DFT results

ωB97M-V/SMD//B3LYP-D4 run on second transition state in the aqueous oxidation of the Si-Ge bond of SiH2(OH)-Ge(SiH3)3 (a cluster model of SiGe) by H2O2, 3 further explicit waters, etchant at 1 mol/L, multistep oxidation; at this point: 2 H transfers finished: Wiberg bond order (WBO) of the silicon–germanium bond to the leaving group = 0.83, q_IAO(central Si) = 0.95 e, IAO partial charge of the leaving germanium atom = -0.35 e
r2SCAN+rVV10 run on N adsorbed on clean Al(110), coverage 1.1 nm⁻², reaction 1/2 N2(g) → N(surface), 0.90 nm² cell (remark: this method missed its lab check) finished: integral reaction energy at this coverage, averaged from zero coverage = -1.38 eV
r²SCAN run on cubic Cu (#225), H in an interstitial site at the intrinsic (111) stacking fault (remark: not checked against measurements) finished: segregation energy for the most stable site in the planar fault, with negative values meaning binding = -0.055 eV
HSE06 (partly with r2SCAN force constants) + T-matrix and Boltzmann transport run on β-Ga2O3 (C2/m), vacancy on Ga's site, octahedral Ga site, charge -3, no free-carrier scattering, 1e20 defects/cm³, averaged over directions (remark: the same calculation in r2SCAN missed its lab check on dopants that give free carriers; the defect's scattering is probably a little low; a lower structure may have been missed; this charge state may not be the stable one) finished: lattice contribution to the thermal conductivity at 200 K = 18.2 W m-1 K-1, lattice contribution to the thermal conductivity at 400 K = 9.53 W m-1 K-1, lattice contribution to the thermal conductivity at 600 K = 6.63 W m-1 K-1
PBEsol + transition-state theory with r2SCAN vibrations run on CaSi (Cmcm), stoichiometric crystal (remark: the same calculation in r2SCAN missed its lab check on diffusion in compounds; a lower path may exist) finished: local Arrhenius slope −k_B ∂ln D/∂(1/T) at 300 °C for net-transport, non-tracer D of Ca along c = 2.77 eV, log10 D_Ca (cm²/s) at 100 °C, ∥ c, net transport, not tracer = -38.4, log10 D_Ca (cm²/s) at 300 °C, ∥ c, net transport, not tracer = -25.3, log10 D_Ca (cm²/s) at 400 °C, ∥ c, net transport, not tracer = -21.7
ωB97X-D3(BJ) run on gaseous CH3⁻, singlet, anion of: methyl radical finished: ZPE correction = 0.783 eV
ωB97X-D3(BJ) run on gaseous CI, name: iodomethylidyne radical finished: ZPE correction = 0.041 eV, vibrational wavenumber in the harmonic approximation = 666 cm⁻¹
ωB97M-V/SMD//B3LYP-D4 run on Zn-O bond-breaking reaction between H3PO4 and Zn(OH)(H2O)2-OZn(OH)(H2O)2 in water (model cluster for oxides of In, Ga, Zn or Sn, including IGZO and ITO), 3 further explicit waters, etchant at 1 mol/L, a path on which the metal first binds the new group (remark: this method missed its lab check; in ωB97M-V/SMD it lies below a neighboring minimum, so is no barrier from that side; includes the metal's uptake of water; the metal may hold too few waters; forms with a further bridge, which can be much lower, were left out) finished: relative Gibbs energy of TS1 (Zn-O formation, 25 °C, separated reactants taken as zero) = -57.6 kJ/mol
rev-vdW-DF2//r2SCAN+rVV10 run on clean Ru(0001) surface, reaction [C4H7O]* + Hf(NMe2)4 → NMe2* + [C4H7O]Hf(NMe2)3* (Hf(NMe2)4 = tetrakis(dimethylamido)hafnium) at a full inhibitor layer of butanal (bound by butanal → C4H7O* + ½ H2; 3.8 per nm²), 1.57 nm² cell (remark: not checked against measurements; from a constrained structure, not a true saddle) finished: ΔE‡ relative to the separated reactants = 0.93 eV, E_a from the adsorbed state = 1.56 eV
PBEsol + non-self-consistent spin-orbit coupling on rescaled r2SCAN geometries run on cubic AlIr (#221), unsupported (110) film with a thickness of 4.02 nm, made, 19 atomic layers, 300 K, current along [001] (remark: not checked against measurements) finished: ballistic conductance per unit width at E − E_F = -0.2 eV = 20.3 G₀/nm, ballistic conductance per unit width at E − E_F = -0.1 eV = 19.6 G₀/nm, ballistic conductance per unit width at E − E_F = +0.1 eV = 20.1 G₀/nm, ballistic conductance per unit width at E − E_F = +0.2 eV = 23.8 G₀/nm
LAK on r2SCAN geometries run on amorphous In-Ga-Zn-O (In:Ga:Zn = 4:2:3), In atom (bonded to 6 O; to 5 O without the defect; 3.78 Å from the defect) at an O vacancy (charge +2; the missing O was bonded to 2 In and 1 Zn; nearest metals Zn at 2.0 Å, In at 2.4 Å, In at 2.6 Å, In at 3.1 Å and Zn at 3.1 Å) (remark: such values missed their lab check, which had only other elements; a learned potential made the glass) finished: ¹¹⁵In quadrupolar coupling constant C_Q = -185 MHz
rev-vdW-DF2//r2SCAN+rVV10 run on HfCl4 on AlN(0001) where each top Al atom carries either OH (three in four) or H2O (one in four), coverage 1.00 per nm², reacted: split into HfCl3 (on O) and Cl (unbound), 1 Hf-Cl bond opened (remark: not checked against measurements; the slab has an unscreened polarization field; the surface is metastable, as it has a lower form; other products may be lower) finished: reactive chemisorption energy, gas-phase reference (negative = exothermic) = -2.17 eV
r²SCAN run on Cl_O in amorphous In-Ga oxide (In:Ga = 1:2), at an O site originally bonded to Ga at 1.86 Å, Ga at 1.87 Å, Ga at 2.06 Å, Fermi level at the conduction band minimum, against ½Cl2 and ½O2 (remark: a learned potential made the glass; not checked against measurements; one site in one model; in a larger cell the conduction band may take its electrons; includes a lasting rearrangement of the glass) finished: E_form, charge state -1 = 3.13 eV
HSE06 run on interstitial oxygen in an a-HfO2 stack contacted on both sides by TiN(001) electrodes, 1.7 Å from the electrode's outer plane at interface 1, 8.6×10¹³ per cm² (remark: one site in one model; the defect moves or rebonds away from this site; includes a wider rearrangement of the stack; only its sign was checked against measurements) finished: shift in electron barrier height (positive if the EWF increases) = 0.26 eV
RPBE on r2SCAN geometries run on Ta4N3 (I4/mmm), W migration by the vacancy mechanism, an ordered alloy, on Ta's site, paired with a vacancy of Ta (remark: not checked against measurements) finished: solute–vacancy binding enthalpy at 0 K (positive when the pair is bound) = 0.08 eV
scalar-relativistic r2SCAN run on free pair of neutral manganese and tin atoms, lowest electronic state found finished: energy of the highest occupied orbital at an internuclear distance of 2.2 Å = -4.88 eV, energy of the highest occupied orbital at an internuclear distance of 2.4 Å = -4.64 eV